DFT results

We ran transition-state theory on r²SCAN+rVV10 on one N2 molecule on free-standing graphene with a six-atom hole (one ring) whose 6 rim atoms are replaced by O (remark: not checked against measurements; rough, by a factor of ten or more; no tunnelling) and found that its log10(rate/s⁻¹) for single-pore barrier crossing from the gas (p = 1 bar, T = 25 °C) is 3.3, its log10 of the permeation rate prefactor (s⁻¹ per pore, from the gas phase at 1 bar, 25 °C) is 4.6, its log10(rate/s⁻¹) for single-pore barrier crossing from the gas (p = 1 bar, T = 400 °C) is 4.6 and its log10 of the permeation rate prefactor (s⁻¹ per pore, from the gas phase at 1 bar, 400 °C) is 5.2.
When one He atom on free-standing graphene with a divacancy is calculated with transition-state theory on r²SCAN+rVV10 (remark: not checked against measurements; rough, by a factor of ten or more; no tunnelling), the log10(rate/s⁻¹) for single-pore barrier crossing from the gas (p = 1 bar, T = 25 °C) is -45.4, the log10 of the permeation rate prefactor (s⁻¹ per pore, from the gas phase at 1 bar, 25 °C) is 5.3, the log10(rate/s⁻¹) for single-pore barrier crossing from the gas (p = 1 bar, T = 400 °C) is -16.4 and the log10 of the permeation rate prefactor (s⁻¹ per pore, from the gas phase at 1 bar, 400 °C) is 6.1.
When CH4/SiO2 (single molecule on a pristine free-standing hexagonal bilayer) is calculated with transition-state theory on RPBE-D3(0) on r²SCAN+rVV10 geometries (remark: not checked against measurements; rough, by a factor of ten or more; no tunnelling), the log10(rate/s⁻¹) for single-pore barrier crossing from the gas (p = 1 bar, T = 25 °C) is -32.3 and the log10(rate/s⁻¹) for single-pore barrier crossing from the gas (p = 1 bar, T = 400 °C) is -11.4.
When one N2 molecule on free-standing monolayer h-BN with a six-atom hole (one ring) whose 6 rim atoms each carry one H is calculated with transition-state theory on RPBE-D3(0) on r²SCAN+rVV10 geometries (remark: not checked against measurements; rough, by a factor of ten or more; no tunnelling), the log10(rate/s⁻¹) for single-pore barrier crossing from the gas (p = 1 bar, T = 25 °C) is -16.7 and the log10(rate/s⁻¹) for single-pore barrier crossing from the gas (p = 1 bar, T = 400 °C) is -4.3.